Simulation summary

Formula & Space group & Case & Functional & Remark & Result \\
\hline
tetragonal LaCo2P2 (lanthanum cobalt phosphide) & No. 129 & - & r²SCAN & - & heat of formation -1.0 eV atom⁻¹ \\
Zn2Al2InMnS8 & C2/m & - & PET-OMat-S (machine-learned potential) & - & G_VRH 36.10 GPa; modulus of elasticity (Hill average) 92.78 GPa; ω_max(Γ) of the simulation cell 384.5 cm^-1; energy relative to the composition-weighted average of Zn2In3MnS8 and Zn2Al3MnS8 in their R-3m forms 13.65 meV/atom; Poisson's ratio (Voigt–Reuss–Hill average) 0.285; longitudinal wave speed cL in a polycrystal 5.635 km s⁻¹ \\
orthorhombic Rh2Ni3 intermetallic & No. 71 & (001) surface, 6.4 Å film & PBEsol & - & work function φ 4.8 eV \\
orthorhombic Cr3C2 (chromium carbide) & No. 63 & vanadium dopant on a chromium site (site 1 of 2), 1 in 18 & r2SCAN+rVV10 & - & DOS near EF (about ±0.4 eV) 0.720 states/eV per atom \\
BiTeS & C2/m & (010) surface, 4.3 Å film & PET-OMAD-S (machine-learned potential) & - & γ_surf 0.3 J/m2 \\
TiSi3C4 & P3m1 & P substituting for C (site 4 of 8), 12.5% P & PBEsol & doubtful & net spin magnetization integrated over the cell 0.216 Bohr magnetons; largest local magnetic moment (spin contribution) 0.049 Bohr magnetons \\
tetragonal WNi3Zn2 intermetallic & No. 123 & (110) surface, 7.5 Å film & r2SCAN-L & - & DOS near EF (about ±0.2 eV) 0.682 states/eV per atom \\
tetragonal Mn2Hg5 intermetallic & No. 127 & (100) surface, 4.9 Å film & HSE06 & doubtful & DOS spin polarization near EF -27.97 % \\
Ge4SeTe2S & Cm & - & HLE16 & - & calculated VBM–CBM gap 0.6 eV \\
monoclinic BeHg4Te5 (beryllium mercury telluride) & No. 8 & (010) surface, 8.9 Å film & HSE06 & - & calculated VBM–CBM gap 1.5 eV \\
tetragonal Cr3B2 (chromium boride) & No. 127 & (101) surface, 5.1 Å film & PBEsol & doubtful & γ_surf 4.0 J/m2 \\
hexagonal Sc3Pt2Ga3 intermetallic & No. 189 & (10-10) surface, 12.2 Å film & MACE-MPA-0 (machine-learned potential) & - & γ_surf 1.4 J/m2 \\